* rhodium platinum germanide RhPtGe in F-43m, cubic: r²SCAN ΔH_f -0.51 eV atom⁻¹
* barium scandium iridium oxide Ba2ScIrO6 in Fm-3m, cubic, neutral Ba self-interstitial (Ba(i)), 30-atom host supercell, chemical potentials taken from the elemental phases: r²SCAN+rVV10 (remark: doubtful: it includes the strain energy of another functional's geometry) E_form 7.14 eV
* strontium tin selenide Sr5SnSe6 in C2/m, monoclinic: GGA-PBEsol calculated bandgap energy 1.90 eV
* Mo3S2SeTe3 in Cm: LDA calculated E_g (direct) 1.152 eV
* Mo-Pt-In compound MoPt12In3 in P4/mmm, tetragonal: WC electronic density of states near the Fermi level (within about 0.4 eV) 0.620 states/eV per atom
* Be3ZnCd2Se3Te3 in P31m: GGA-PBEsol mean atomic volume 23.9 Å^3/atom
* ZrIr2In in P4/mmm, neutral Zr vacancy, 32-atom cell: r²SCAN-L electronic density of states near the Fermi level (within about 0.4 eV) 0.356 states/eV per atom
* Ru-Pt-Pd compound RuPt4Pd in P4/mmm, tetragonal, neutral Pd-on-Ru antisite (Pd(Ru)), 54-atom supercell: GGA-PBEsol electronic density of states near the Fermi level (within about 0.4 eV) 1.328 states/eV per atom